GGA-PBE gives ordered Sn₀.₂₅Ge₀.₂₅Si₀.₅O₂ [Cmm2] (remark: doubtful: it includes the strain energy of another functional's geometry) a formation enthalpy of -1.98 eV per atom.
GGA-PBEsol gives Cu3Au-type Ni₃Mn a density of states N(E) averaged over approximately EF ± 0.2 eV of 1.122 states/eV per atom, a near-EF spin polarization of 10.21 % and a largest local spin magnetic moment μ_spin of 3.059 Bohr magnetons. In the lab, it shows an ordered moment of 3.18 μB (powder, for Mn, ordered, W = 0.905, neutron diffraction).
DFT-LDA predicts that high tridymite (SiO₂) (-1.6% equibiaxial strain in (101̄0)) has a calculated energy gap of 6.56 eV. When unstrained SiO2 (quartz, P3121) is measured, the band gap is 9.0 eV (approximate).
revPBE gives Y₂CaSe₄ [Fd3̄m] a mh* (harmonic average over directions) of 0.729 m0.
GGA-PBE predicts that tetragonal HfO₂ has an εs of 136.7. In the lab, HfO2 (phase not stated) shows a static permittivity of 25 (298 K).
DFT-LDA predicts that AlB₃N₂As₂ [Pmm2] (under an applied pressure of 6 GPa) (remark: doubtful: the gap is so narrow that the bands may be inverted) has an electron band mass of 0.41 m0.
optB88-vdW predicts that ordered Sn₀.₃₇₅Si₀.₁₂₅Ge₀.₅ [P4̄3m] has a calculated energy gap of 0.00 eV.
GGA-PBEsol predicts that Mg₂CuZnO₄ [Amm2] (remark: doubtful: it includes the strain energy of another functional's geometry) has a formation enthalpy of -1.75 eV per atom.